Formula & Space group & Case & Method & Remark & Result \\
\hline
first transition state in the aqueous cleavage of the Si-O bond of Si(OH)3-OH by H3PO4 & - & 4 further explicit waters, etchant at 1 mol/L, associative path; at this point: Si-O forms & ωB97M-V/SMD//B3LYP-D4 & - & Si-O Wiberg bond order (bond to the leaving group) 0.68; intrinsic atomic orbital charge on the central Si 1.90 e; intrinsic atomic orbital charge on the leaving O -0.87 e; Si-O Wiberg bond order (forming bond) 0.24 \\
reaction Ta(N(CH3)2)2* → Ta(N(CH3)2)* + N(CH3)2* on Al-terminated Al3Ta(110) precovered with 17.2 Al per nm² & - & 1.4 nm² cell & harmonic transition-state theory on optB88-vdW//rev-vdW-DF2 & the same calculation in rev-vdW-DF2 missed its lab check on clean surfaces' barriers; a lower path, on which other bonds change too, may exist & log10 of the forward rate constant in s⁻¹ (200 °C) 4.3; log10 of the forward rate constant in s⁻¹ (300 °C) 5.8; log10 of the forward rate constant in s⁻¹ (400 °C) 6.9 \\
4H-SiC & P63mc & Sc on Si's site next to vanadium (V, which isn't a vacancy) on Si's site, on the quasi-cubic site of Si and the quasi-cubic site of Si, net spin 1 μB at charge +1 and 0 μB at charge 0, in a metastable form at charge 0 & HISS & - & mass-weighted displacement ΔQ between the charge states (+1/0) 1.09 amu^½ Å; largest displacement of an atom between the charge states (+1/0) 0.14 Å \\
bare Cu(100) & - & surface Cu atom (bonded to H and 8 Cu, and to Si of the adsorbate; 0.1 Å above the adsorbate-free surface's top heavy atom; one of 3 alike) beside reacted trisilylamine (split into H8NSi3 (on Cu) and H (on Cu)), coverage 0.99 per nm² & r2SCAN+rVV10 & other products may be lower & bond length Cu-H 1.70 Å; shortest bond length Cu-Cu 2.47 Å; longest bond length Cu-Cu 2.61 Å; bond length Cu-Si (to the adsorbate) 2.44 Å \\
atomic N adsorbed on α-cristobalite SiO2(101) with 4.9 NH2 per nm² & - & coverage 0.61 per nm², reacted: N2H2 (with NH2 from the surface, on Si) & HSE06-D3//r2SCAN+rVV10 & not checked against measurements; the surface is metastable, as it has a lower form; other products may be lower & reactive adsorption energy from the gas (negative if exothermic) -2.55 eV \\
amorphous In-Ga-Zn oxide (In:Ga:Zn = 2:3:1) & - & In atom (with a share of the trapped electrons; neighbours O at 2.13, 2.23, 2.24, 2.31 and 2.60 Å; nearest metal Ga at 2.76 Å; 2.87 Å from the defect) at an O vacancy holding one H (charge -1; as H on metal; the missing O was bonded to 2 In, 1 Ga and 1 Zn; nearest metals In at 2.1 Å, Zn at 2.1 Å, Ga at 2.3 Å, In at 2.9 Å and Ga at 3.4 Å) & r2SCAN ΔSCF & not checked against measurements; a learned potential made the glass; it may ionize in a larger cell; metals trap two of the electrons, and in HSE06 such forms are almost never as stable as charge +1; without the cell's charged background, about 0.2 eV higher per unit of positive charge & core-level In 3d binding-energy shift (relative to its element's mean in the defect-free film) -0.44 eV \\
wurtzite AlN & - & oxygen in an interstitial position, net spin 0 μB at charge 0 and 1 μB at charge -1 & DFT-HSE06 & one charge is never the lowest (negative U); the carrier changes its orbital on the way; one vibration describes it poorly; such barriers missed their lab check, and real ones can be far lower & classical capture barrier from the configuration-coordinate curves (hole capture at charge -1) 0.64 eV \\
gas-phase reaction Mo(MeCp)(CO)(NO) + Si(CH3)(OSiH3)3 → Mo(Si(OSiH3)3)(MeCp)(CH3)(CO)(NO) & - & second reactant: a molecular model of a methyl; surface modeled: a low-k organosilicate & transition-state theory with Eckart tunneling on ωB97M-V//ωB97X-D3(BJ) & not checked against measurements; part of the path wasn't followed, so the barrier may be higher; overstated, as the saddle lies below the reactants; the pair may be trapped as a complex & log10 of the reaction probability per collision (100 °C, high-pressure limit) -6.5; log10 of the reaction probability per collision (200 °C, high-pressure limit) -6.8; log10 of the reaction probability per collision (300 °C, high-pressure limit) -6.9; log10 of the reaction probability per collision (400 °C, high-pressure limit) -7.0 \\
amorphous In-Ga-Zn oxide (In:Ga:Zn = 3:2:1) & - & O atom (bonded to 3 In and 1 Zn; 3.93 Å from the defect) at an O vacancy with one H 2.0 Å away (charge -1; as H on metal; the missing O was bonded to 3 In and 1 Ga; the metals nearest to the vacant site are Ga at 1.8 Å, In at 1.8 Å, In at 2.2 Å, In at 2.4 Å and Ga at 3.8 Å) & LAK on r2SCAN geometries & such values missed their lab check; a learned potential made the glass; it may ionize in a larger cell; metals trap two of the electrons, and in HSE06 such forms are almost never as stable as charge +1 & quadrupole coupling C_Q of ¹⁷O 3.08 MHz \\
Co(CH$_{2}$CHCH$_{2}$)(CO)$_{3}$* → Co(CH$_{2}$CHCH$_{2}$)(CO)$_{2}$* + CO* on Si-terminated CoSi$_{2}$(111) with 2.7 N(CH$_{3}$)$_{2}$ nm⁻² preadsorbed & - & 1.49 nm² cell & harmonic transition-state theory on optB88-vdW//rev-vdW-DF2 & the same calculation in rev-vdW-DF2 missed its lab check on clean surfaces' barriers; the path may rise further; any barrier to entering the layer is left out; only an estimate, as no saddle converged; may be too fast, as any rise to the separated fragments isn't counted & log10 of the reaction probability per collision from the gas (300 °C, if the layer doesn't block it) -1.7 \\
NbAs & I4$_{1}$md, No. 109 & isolated 1.13 nm thick (112) slab, 10 atomic layers, unlike faces with the top one Nb-terminated, with 3.2 O atoms/nm² adsorbed in an ordered layer on the top face & PBEsol on rescaled r2SCAN geometries & this method missed its lab check on elements' work functions & work function (mean of the top and bottom faces) 4.58 eV \\
antipolar orthorhombic (Pbca) HfO2 with Y on 12.5% of the cation sites and compensating vacancies on 3.12% of the O sites, with the dopants clustered on neighbouring sites & - & stress-free, Hf28Y4O62 cell & r2SCAN+rVV10 & - & shortest edge of the pseudocubic cell 5.039 Å; middle edge of the pseudocubic cell 5.112 Å; longest edge of the pseudocubic cell 5.231 Å \\
otherwise H-terminated Si(110) & - & reaction Ga(CH3)2* + H* → GaCH3* + CH4(g) (elimination from an adsorbed fragment; the group's CH3 leaves with the other site's H) at two bonded surface atoms (Ge-Ga(CH3)2 and Ge-H), 1.25 nm² cell & rev-vdW-DF2//r2SCAN+rVV10 & not checked against measurements & reaction energy (to the separated products) 0.52 eV; reaction energy (to the separated products, at the best site found) 0.45 eV; reaction energy (to the adsorbed products, before desorption) 0.37 eV; desorption energy of the gaseous product 0.15 eV \\
pyridine/Re(0001), clean surface & - & coverage 0.95 per nm², intact & r2SCAN+rVV10 & - & net Bader charge on the adsorbate -0.83 e; work function change on adsorption -0.85 eV \\
reaction Ni(CH3CH(CH2)NC(CH3)NCH(CH3)CH3)(iPr-amd)* → Ni(iPr-amd)* + CH3CH(CH2)NC(CH3)NCH(CH3)CH3* on Ni/Si-terminated NiSi(010) (axes b < a < c) & - & iPr-amd: N,N'-diisopropylacetamidinate & rev-vdW-DF2 & this method missed its lab check; the surface itself rearranges; no saddle, as the path falls straight to the products & energy of the proposed path's top above the adsorbed reactant 0.05 eV \\
reaction of aqueous HF$_{2}$⁻ with Si(SiH$_{3}$)$_{3}$-Cl (a cluster model of Si after halogen etching) that breaks the Si-Cl bond & - & 2 further explicit waters, etchant at 1 mol/L, associative path & LC-ωPBE-D3(BJ)/SMD//B3LYP-D4 & this method missed its lab check; rough, as its top isn't a saddle & Gibbs energy barrier at 25 °C (largest rise from the reactants or any minimum reached first) 24.2 kJ/mol; log10 of the Eyring rate per bond in s⁻¹ (25 °C, 1 mol/L of etchant) 8.5 \\
H-passivated Si(100)-2×1 surface made up of H–Si–Si–H dimers & - & band of the scissor of CH2 bonded to C and Si (one mode per cell) at the reacting site after the step Si-H* + Si(nPr)Cl3 → Si-Si(nPr)Cl2* + HCl, 1.2 nm² cell & r2SCAN+rVV10 & not checked against measurements; the product may have lower forms & infrared intensity (per cell, field normal to the surface) 1.1 km/mol \\
HfF4(100) & - & top Hf atom (originally bonded to 6 F) carrying 3 tfac (the surface has 3 F fewer; tfac = trifluoroacetylacetonate), 1.52 nm² cell & r2SCAN+rVV10 & a state may be metastable; crowded by its periodic images & Bader charge of the Hf atom 2.95 e; total Bader charge of the ligands -1.92 e; outward displacement of the Hf atom 0.14 Å; length of the Hf atom's shortest bond to the surface 2.08 Å; number of the Hf atom's remaining bonds to the surface 5 \\
(001)Si/Al$_{2}$O$_{3}$ structure & - & Si atom (bonded to 1 P at 2.29 Å and 3 Si at 2.36 to 2.44 Å; bonded to the added P; 1.7 Å into the Si from the interface) at a Si dangling bond (backed by three Si) with P in place of the Si (charge 0; 0.7 Å into the Si from the interface) in a stack & HSE06 ΔSCF & atoms' shifts narrowly missed their lab check; one small model of the interface; the frozen core made Si's shifts 12% too large in test molecules & core-level Si 2p binding-energy shift (relative to the same atom without the defect) 0.54 eV \\
the reaction RhCp(CO)2* → Rh(cyclo[CCHCHCHCH])(CO)2* + H* on Rh(211) & - & - & harmonic transition-state theory on rev-vdW-DF2 & this method missed its lab check on barriers; an adsorbate's ring lies on the surface, and has nearly left its metal; the barrier may be too low, as DFT didn't follow the whole path; it probably has a faster way to split & log10 of the backward rate constant in s⁻¹ (300 °C, per site at unit coverages) 8.9 \\
regular Al-O bond near the interface of Al$_{2}$SiO$_{5}$ on GaN(0001) & - & 1.4 Å into the amorphous Al2SiO5 from interface 1, the Ga face, (0001), of GaN against Al2SiO5, total charge 0, reaction: among the atoms of Al-O + HF, a step that breaks O-H, O-Al, O-Al, Al-F, Al-O and Al-F and forms O-H, Al-O, Al-F and Al-O & DFT-r2SCAN & one path at one site in one model; a more direct path may be much lower; an end point may not be fully relaxed; more than one step, with one saddle converged; the path dips below its end; not checked against measurements & reverse barrier 0.68 eV \\
rocksalt MgO & - & rhenium-on-magnesium substitution, charge -1, no free-carrier scattering, 1e20 defects/cm³ & r2SCAN + T-matrix and Boltzmann transport & this method missed its lab check on dopants that give free carriers; the defect's scattering is probably a little low & mean phonon-defect scattering rate (2 THz) 7.1 ns⁻¹; mean phonon-defect scattering rate (3 THz) 69 ns⁻¹; mean phonon-defect scattering rate (4 THz) 420 ns⁻¹; mean phonon-defect scattering rate (6 THz) 220 ns⁻¹; mean phonon-defect scattering rate (8 THz) 120 ns⁻¹; mean phonon-defect scattering rate (12 THz) 140 ns⁻¹ \\
amorphous In-Ga-Zn-O (In:Ga:Zn = 10:1:1) & - & O atom (bonded to 3 In; 2.96 Å from the defect) at an O vacancy holding one H (charge -1; as H on metal; the missing O was bonded to 4 In; nearest metals In at 2.0 Å, In at 2.0 Å, In at 2.5 Å, In at 2.5 Å and Zn at 3.4 Å) & DFT-r2SCAN & not checked against measurements; a learned potential made the glass; it may ionize in a larger cell; metals trap two of the electrons, and in HSE06 such forms are almost never as stable as charge +1; without the cell's charged background, about 0.2 eV higher per unit of positive charge; with the core hole its sign may differ & initial-state O 1s binding-energy shift (relative to its element's mean in the defect-free film) -0.35 eV; initial-state O 1s binding-energy shift (relative to the same atom without the defect) -0.37 eV \\
gaseous P(SMe)3 & - & name: tris(methanethiolato)phosphine & binary-encounter-Bethe (BEB) theory on Hartree-Fock orbitals with an ωB97M-V threshold & not checked against measurements & electron-impact ionization rate coefficient (Maxwellian electrons, kT = 2 eV) 1e-15 m³/s; electron-impact ionization rate coefficient (Maxwellian electrons, kT = 3 eV) 6.9e-15 m³/s; electron-impact ionization rate coefficient (Maxwellian electrons, kT = 5 eV) 3.9e-14 m³/s; electron-impact ionization rate coefficient (Maxwellian electrons, kT = 10 eV) 1.8e-13 m³/s \\